1. geikielite (magnesium titanium trioxide) (R-3, no. 148), Ir substituting for Ti, substituted fraction x = 1/8: PBEsol net spin magnetization integrated over the cell 0.998 μ_B, largest atomic spin magnetic moment 0.604 μ_B
2. Cu8Ni4In3Sn (I4mm): PBEsol average DOS within approximately ±0.4 eV of the Fermi level 0.436 states/eV per atom, highest Γ-point phonon frequency of the simulation cell 239.5 1/cm, mixing enthalpy with respect to P4/nmm Cu2NiSn and P4/nmm Cu2NiIn -0.441 meV atom⁻¹
3. AuBi6Pd3Sb2 (R-3, no. 148), Zn substituting for Au, substituted fraction x = 1/4: r2SCAN length of lattice vector a 9.434 Å, c-axis lattice parameter 12.03 Å, average distance from the dopant site to its 6 nearest neighbors 2.841 Å, volume change per atom -0.139 %
4. LiNbO3-type ZnSnO3 (R3c), Co substituting for Sn, 1 in 8: r2SCAN length of lattice vector a 5.256 Å, c-axis lattice parameter 13.97 Å, average distance from the dopant site to its 6 nearest neighbors 2.011 Å, volume change per atom -1.402 %
5. PdAg5 (Cmmm), (010) surface, 12.0 Å film: PBEsol specific surface energy 1.13 J/m²
6. P3Ti5 (P63/mcm, no. 193), neutral P vacancy defect, 32-atom supercell: HSE06 average DOS within approximately ±0.4 eV of the Fermi level 0.570 states/eV per atom
7. IrPTi (P-62m, no. 189), (10-10)-oriented surface, 21.5 Å thick: PBEsol E_vac − E_F 4.06 eV
8. MnSb3Zr5 (P63/mcm, no. 193), Nb substituting for Zr (8-fold site), substituted fraction x = 1/20: r2SCAN+rVV10 substitution energy 0.86 eV
9. NiSiTa (P-62m, no. 189): PBEsol minimum optical phonon frequency ω_min at the Γ point (imaginary modes negative) 108.1 1/cm
10. CuRh4 (I4/m, no. 87), (110)-oriented surface, 12.6 Å thick: HISS calculated electronic band gap 0.00 eV
11. KS2Sm (R-3m, no. 166), (11-20)-oriented surface, 6.2 Å thick: PBEsol specific surface energy 0.72 J/m²
12. C3GeSi2 (Cm, no. 8), Sb substituting for Si (3-fold site), substituted fraction x = 1/12: LDA (remark: doubtful: it includes the strain energy of another functional's geometry) substitution energy 3.30 eV